Computed values

At the r²SCAN level, orthorhombic CIrMgMnRu (Pmmm) (remark: not the ground state) shows a polycrystalline longitudinal elastic wave velocity v<sub>l</sub> of 5.690 km s⁻¹, a polycrystalline shear wave velocity of 3.064 km s⁻¹ and an elastic Debye temperature θ<sub>D</sub> of 431.2 K. According to r²SCAN, Cu2C3S3 (P-1) has a maximum first-shell S–neighbour separation r<sub>max</sub> of 1.757 Å. According to HSE06, monoclinic In<sub>2</sub>O<sub>6</sub>W (C2/m) has a computed energy gap of 3.05 eV. According to PBEsol, tetragonal Al<sub>2</sub>Mn<sub>2</sub>Y (I4/mmm) (remark: not the ground state) has a net magnetic moment μ of 0.94 Bohr magnetons per atom.